Calculated properties

Task: estimate the DFT-r2SCAN result for CaBiVO5 (space group P21/c).
Answer: r²SCAN energy gap without spin-orbit interaction 3.55 eV

Task: estimate the DFT-r2SCAN result for RbCuTe (space group P-6m2).
Answer: r²SCAN energy gap without spin-orbit interaction 0.94 eV

Q: What does DFT-r2SCAN give for Ra2ZnP2 (space group Ibam)?
A: The r²SCAN energy gap without spin-orbit interaction is 0.96 eV.

Task: estimate the DFT-r2SCAN result for Ca4NH5 (space group Immm).
Answer: r²SCAN energy gap without spin-orbit interaction 1.77 eV

Q: What does DFT-r2SCAN give for CuPt-ordered GaAs0.5P0.5?
A: The r²SCAN energy gap without spin-orbit interaction is 1.46 eV.
In the lab, GaAs0.5P0.5 (alloy, F-43m) shows a band gap of 2.05 eV.

Task: estimate the DFT-r2SCAN result for Cs2RbRhCl6 (space group Fm-3m).
Answer: r²SCAN energy gap without spin-orbit interaction 2.18 eV

Task: estimate the DFT-r2SCAN result for CsLi2Cl3 (space group Pbcn).
Answer: r²SCAN energy gap without spin-orbit interaction 6.30 eV

Task: estimate the DFT-r2SCAN result for C18H17NO (space group P-1).
Answer: r²SCAN energy gap without spin-orbit interaction 3.51 eV

Q: What does DFT-r2SCAN give for Mg3SeS2 (space group Cc)?
A: The r²SCAN energy gap without spin-orbit interaction is 3.74 eV.

Task: estimate the DFT-r2SCAN result for BaSc2Ge3O10 (space group P21/m).
Answer: r²SCAN energy gap without spin-orbit interaction 4.55 eV

Task: estimate the DFT-r2SCAN result for C10H20Cl3NbO2 (space group P-1).
Answer: r²SCAN energy gap without spin-orbit interaction 2.38 eV

Task: estimate the DFT-r2SCAN result for RbGe2SiP3 (space group Pmc21).
Answer: r²SCAN energy gap without spin-orbit interaction 1.10 eV

Q: What does DFT-r2SCAN give for Rb2SrP4O12 (space group I-4)?
A: The r²SCAN energy gap without spin-orbit interaction is 6.48 eV.

Task: estimate the DFT-r2SCAN result for Cs2LiCuCl6 (space group I4/mmm).
Answer: r²SCAN energy gap without spin-orbit interaction 0.67 eV

Task: estimate the DFT-r2SCAN result for C30H22 (space group P-1).
Answer: r²SCAN energy gap without spin-orbit interaction 3.31 eV

Task: estimate the DFT-r2SCAN result for Rb2LiAlAs2 (space group Ibam).
Answer: r²SCAN energy gap without spin-orbit interaction 1.91 eV